monolayer H-MoTe2 on a polar monolayer of CuInP2S6, √3×√3 on 1×1 cells, rotated by 30°, the polar layer strained to fit, the polar layer's dipole away from H-MoTe2, which lies on its side without the Cu; r2SCAN+rVV10 (remark: not checked against measurements); valence band edge of H-MoTe2 relative to the vacuum below the polar layer: -4.611 eV; conduction band offset (H-MoTe2's edge minus the polar layer's): 0.578 eV; conduction band edge of H-MoTe2 relative to the vacuum below the polar layer: -3.419 eV